| Formula | Symmetry | Functional | Result |
|---|---|---|---|
| IrZn3 | Pmmn | r2SCAN | (ρλ)_max (worst transport axis) 18.3 ×10⁻¹⁶ Ω m² |
| Nb2Ni3Ru3 | Pmmm | r2SCAN | (ρλ)_max (worst transport axis) 19.7 ×10⁻¹⁶ Ω m²; transport spin polarisation 4 % |
| LaCu2Al4 | Pnma | r2SCAN | (ρλ)_max (worst transport axis) 35.8 ×10⁻¹⁶ Ω m² |
| Zn₅Pd₄Co | P4/mmm, No. 123 | r2SCAN | (ρλ)_max (worst transport axis) 21.4 ×10⁻¹⁶ Ω m² |